- N3 Ta4 [I4/mmm, no. 139], H at a vacancy trap on the N sublattice, minimum-energy V_N site, H neighbors: 6 Ta: r2SCAN+rVV10 on rescaled r2SCAN geometries (remark: not checked against measurements; a site further from the vacancy may bind it more) binding energy of interstitial hydrogen to the vacancy excluding ZPE (positive for attraction) 0.07 eV, E_b(H–vacancy) for interstitial H (positive = bound, incl. r²SCAN ZPE) 0.02 eV